{"formula": "KCdP", "sg": "P4/nmm", "xc": "PET-OMat-S+D3(BJ) (machine-learned potential)", "remark": "without LO-TO splitting", "highest phonon wavenumber at q = 0 (without LO–TO splitting) [1/cm]": 258}
{"formula": "SrAgGe₃ (strontium silver germanide)", "sg": "No. 107", "xc": "DFT (r2SCAN)", "remark": "without LO-TO splitting", "highest phonon wavenumber at q = 0 (without LO–TO splitting) [1/cm]": 208}
{"formula": "FeRhCoSi (iron rhodium cobalt silicide)", "sg": "No. 216", "case": "uniaxially strained by -1% along [001]", "xc": "hybrid DFT (HSE06)", "remark": "without LO-TO splitting", "highest phonon wavenumber at q = 0 (without LO–TO splitting) [1/cm]": 292}
{"formula": "Y-Pd-Al compound YPd₂Al", "sg": "No. 194", "xc": "PET-OMAD-S (machine-learned potential)", "remark": "without LO-TO splitting", "highest phonon wavenumber at q = 0 (without LO–TO splitting) [1/cm]": 289}
{"formula": "W-Ag-Cu-Al compound W₂AgCuAl₈", "sg": "No. 149", "xc": "EAM (force field)", "remark": "doubtful: it relaxed to a cell whose proportions differ from the given one's by over 8%; without LO-TO splitting", "highest phonon wavenumber at q = 0 (without LO–TO splitting) [1/cm]": 286}
{"formula": "ordered In₀.₂Al₀.₈P₀.₆As₀.₄", "sg": "No. 160", "xc": "DFT (r2SCAN)", "remark": "without LO-TO splitting", "highest phonon wavenumber at q = 0 (without LO–TO splitting) [1/cm]": 464}
{"formula": "ZrTiMoN₃ (zirconium titanium molybdenum nitride)", "sg": "No. 44", "xc": "MACE-MPA-0 (machine-learned potential)", "remark": "without LO-TO splitting", "highest phonon wavenumber at q = 0 (without LO–TO splitting) [1/cm]": 452}
{"formula": "Mo2WAl", "sg": "Fm-3m", "xc": "PET-OMAD-S (machine-learned potential)", "remark": "without LO-TO splitting", "highest phonon wavenumber at q = 0 (without LO–TO splitting) [1/cm]": 330}